HSE06 gives the Li_Ge defect in L12 Ni₃Ge (1 in 8) (remark: doubtful) a substitution energy of -0.95 eV. PBEsol predicts that vanadium substituting for Cr in Y₂CrMoCSi₂ (space group Cm, monoclinic) (1 in 4) has an average DOS within approximately ±0.4 eV of the Fermi level of 0.409 states/eV per atom. DD-RSH-CAM predicts that Ag₂In₂STe₃ (space group C2, monoclinic) has a computed largest eigenvalue gap in the neighborhood of the Fermi level of 1.187 eV and a computed highest occupied to lowest unoccupied eigenvalue gap of 1.187 eV. HSE06 gives V₃C (space group Pmmn, orthorhombic) (remark: doubtful: it includes the strain energy of another functional's geometry) a ΔH_f of -0.45 eV/atom. HSE06 gives a SrRuNiO₆(11-20) slab (space group P312, trigonal) (7.5 Å film) (remark: doubtful) a maximum local spin moment of 1.974 Bohr magnetons. r2SCAN+D3(BJ) gives Pt8Ag3PdGe4 (space group Cm) an average DOS within approximately ±0.4 eV of the Fermi level of 0.341 states/eV per atom and an energy relative to the composition-weighted average of Pt₂PdGe and Pt₂AgGe in their C2/m forms of 2.809 meV/atom. r2SCAN predicts that the neutral Sn_Si defect (site 4 of 5) in SnSi₅C₃Ge₃ (space group Pmm2, orthorhombic) (48-atom cell) has a mean radial displacement of the defect's first coordination shell (positive outward) of 0.233 Å and a maximum change in position of a host atom of 0.233 Å. r2SCAN predicts that the Si_Al defect (site 1 of 3) in PtCuAl₆ (space group Pmmm, orthorhombic) (1 in 24) has an average DOS within approximately ±0.4 eV of the Fermi level of 0.319 states/eV per atom.